First-principles data

DFT-r2SCAN gives Zr₂BeSiTe in P-6m2, hexagonal an energy above competing phases of -41 meV/atom and a states at Fermi level of 0.24 per eV per atom. Meep, on r2SCAN predicts that TiNb₂O₃ in P4/mmm, tetragonal has a wire-grid extinction ratio at 365 nm of 21.6 dB and a wire-grid transmittance at 365 nm of 64 %. DFT-r2SCAN gives Na₂Nd₂TbTe₂Se₃ in R3m, rhombohedral (wavelength: 633, thickness: 10) a redness a* of 24, a yellowness b* of -4, a chroma C* of 24, a share of sunlight that a flat surface absorbs of 73 %, a transmittance of daylight through a film 10 nm thick of 76 % and a width of the hyperbolic range of photon energy of 0.57 eV. DFT-r2SCAN gives Sr₃Al₂Ge₂ in Immm, orthorhombic a volume of 28 Å³/atom. DFT-r2SCAN gives MnCoSi₄(001) in C2/m, monoclinic (no spin) (remark: may be polar) a surface energy of 2.1 J/m2. r2SCAN+rVV10 with the gap of HSE06, with independent particles gives ordered SiSb₀.₅As₁.₅ in Pbam, orthorhombic a film's extinction coefficient k at 365 nm of 1.83 and a film's refractive index n at 365 nm of 4.36. DFT-r2SCAN predicts that ordered GeTe₀.₅Se₀.₅ in R-3m, rhombohedral has a net magnetic moment of 0.0 μB/atom. DFT-HSE06 predicts that Rb₂Zn₅O₆ in P-4m2, tetragonal has a volume of 15 Å³/atom. DFT-r2SCAN gives TiW₈Bi in P4/nmm, tetragonal a volume of 17 Å³/atom. DFT-r2SCAN predicts that CuZn₂Au₃Si₂Te₈(11-1) in P2, monoclinic has a surface energy of 0.2 J/m2. DFT-r2SCAN gives BiTiVO₆ in P2₁2₁2, orthorhombic a density of 6.14 g/cm³, an energy above competing phases of 55 meV/atom and a cohesive energy of 5.65 eV/atom. HSE06+D3 predicts that Ge₂SiAs in R-3m, rhombohedral (temperature: 300) has a share of the heat-carrying phonons' scattering that is by four-phonon collisions at 300 K by the Boltzmann equation in HSE06 of 9.1 % and a free path beyond which half of the heat is carried at 300 K by the Boltzmann equation in HSE06 of 109.3 nm.